Computed values

Calculations on LaCaTe2 (P4/mmm, tetragonal) with r²SCAN+SOC yield a mean density of states in a window of roughly ±0.4 eV centred on EF of 0.413 states/eV per atom.
Calculations on B2 rhodium aluminide (Pm-3m, cubic) with r2SCAN yield a mean density of states in a window of roughly ±0.4 eV centred on EF of 0.311 states/eV per atom.
With MGGAC, we obtain for Zr2WSiGe (P2/m) (4 + 4 superlattice) a mean density of states in a window of roughly ±0.4 eV centred on EF of 0.321 states/eV per atom.
Calculations on CuPdPtCo2Si (Pmm2, orthorhombic) ((1+1) SL) with r2SCAN yield a mean density of states in a window of roughly ±0.4 eV centred on EF of 0.526 states/eV per atom, a spin polarization near the Fermi level of -44.42 % and a max. atomic spin moment ms of 1.673 μ_B.
With HSE06, we obtain for WV3Zr2 (R-3m, rhombohedral) a mean density of states in a window of roughly ±0.4 eV centred on EF of 0.988 states/eV per atom.
With WC, we obtain for SnMgSe2 (P4/mmm, tetragonal) ((1+1) SL) a mean density of states in a window of roughly ±0.4 eV centred on EF of 0.106 states/eV per atom.
With HSE06, we obtain for AlCoRuNb (F-43m, cubic) a mean density of states in a window of roughly ±0.4 eV centred on EF of 0.269 states/eV per atom, a spin polarization near the Fermi level of 98.39 % and a max. atomic spin moment ms of 1.511 μ_B.
With OFR2, we obtain for PtV4 (R-3m, rhombohedral) a mean density of states in a window of roughly ±0.4 eV centred on EF of 1.101 states/eV per atom.
With PBEsol, we obtain for CoWTiNb (P4mm, tetragonal) a mean density of states in a window of roughly ±0.4 eV centred on EF of 0.905 states/eV per atom.
With PBEsol, we obtain for Ir2V (C2/m, monoclinic) a mean density of states in a window of roughly ±0.4 eV centred on EF of 0.929 states/eV per atom and a max. Γ phonon freq. (computed cell) of 294.8 1/cm.
With HSE12, we obtain for Cr2C (dichromium carbide) (I4/mcm, tetragonal) a mean density of states in a window of roughly ±0.4 eV centred on EF of 0.449 states/eV per atom.
With LDA, we obtain for ZnTi2N (Cmcm, orthorhombic) a mean density of states in a window of roughly ±0.4 eV centred on EF of 0.557 states/eV per atom.